| Crystal | Symmetry | System | Theory | Result |
|---|---|---|---|---|
| PbSiS4 | I-4 | - | GGA-PBEsol | softest optical mode frequency at q = 0 (negative if unstable) 74.03 cm-1 |
| PdPtSe2 | No. 164 | - | GGA-PBE | softest optical mode frequency at q = 0 (negative if unstable) 54.94 cm-1 |
| PtPdSi2 | No. 11 | - | r²SCAN | softest optical mode frequency at q = 0 (negative if unstable) 56.83 cm-1 |
| ZrPtSi | No. 62 | +3% biaxial strain in the (001) plane | r2SCAN+D3(BJ) | softest optical mode frequency at q = 0 (negative if unstable) 70.04 cm-1 |
| WMo3N4 | No. 12 | - | PET-MAD-S 1.6 (machine-learned potential) | softest optical mode frequency at q = 0 (negative if unstable) -189.2 cm-1 |
| tetragonal BTO | - | +1% uniaxial strain along [001], other dimensions held | MACE-MPA-0 (machine-learned potential) | softest optical mode frequency at q = 0 (negative if unstable) -146.7 cm-1 |
| Ca2VN3 | C2/c | at 6 GPa | GGA-PBEsol | softest optical mode frequency at q = 0 (negative if unstable) 77.94 cm-1; average high-frequency dielectric constant 7.226; static refractive index n(0) averaged over directions 2.688 |
| MgSiSb2 | P3m1 | - | AM05 | softest optical mode frequency at q = 0 (negative if unstable) 31.95 cm-1 |